{"formula": "MoNaCs₂Br₆", "sg": "Fm3̄m, cubic", "xc": "r²SCAN+U+rVV10", "mean on-site force constant Φii of Cs [N/m]": 19, "mean on-site force constant Φii of Na [N/m]": 36, "mean on-site force constant Φii of Mo [N/m]": 206, "mean on-site force constant Φii of Br [N/m]": 58}